Calculated properties

| Formula | Space group | System | Functional | Result | observed |
|---|---|---|---|---|---|
| TiSi$_{2}$ | Immm | (010) surface, 5.1 Å thick film | r2SCAN meta-GGA | electronic DOS g(E$_{F}$) 0.743 states/eV per atom | - |
| t-HfO$_{2}$ | - | (100) surface, 5.4 Å thick film | DFT (PBE) | electron affinity (EA) 2.21 eV | HfO2 (phase not stated): electron affinity 2.5 eV |